Calculated properties

DFT-r2SCAN predicts that β-Ga2O3 (C2/m) with V on 1.67% of the Ga sites (6.3×10²⁰ cm⁻³) (periodic array of neutral dopants, site beside 6 O, at the undoped r2SCAN lattice, no spin-orbit coupling) (remark: not checked against measurements) has a theoretical mean energy of the lowest majority-spin impurity band in the gap (above the valence band edge) of 2.01 eV, a theoretical bottom of the lowest majority-spin impurity band in the gap (above the valence band edge) of 2.01 eV, a theoretical top of the lowest majority-spin impurity band in the gap (above the valence band edge) of 2.01 eV, a filling of the lowest majority-spin impurity band in the gap of 100 %, a share on V of the lowest majority-spin impurity band in the gap of 87 % and a share on V's neighbors of the lowest majority-spin impurity band in the gap of 7 %.

LAK on r²SCAN geometries gives 1.4×10²¹ cm⁻³ C-doped InAlP₂ (P-4m2 host, Al-site dopant fraction 12.5%) (ordered alloy, periodic neutral dopants, undoped r2SCAN lattice parameters, site sym. m, w/o SOC) (remark: not checked against measurements; another form is close in energy, and other methods may prefer it; the valence band edge is ill-defined) a theoretical mean energy of the lowest majority-spin impurity band in the gap (above the valence band edge) of 0.58 eV, a theoretical bottom of the lowest majority-spin impurity band in the gap (above the valence band edge) of 0.45 eV, a theoretical top of the lowest majority-spin impurity band in the gap (above the valence band edge) of 0.68 eV, a filling of the lowest majority-spin impurity band in the gap of 100 %, a share on C of the lowest majority-spin impurity band in the gap of 30 % and a share on C's neighbors of the lowest majority-spin impurity band in the gap of 29 %.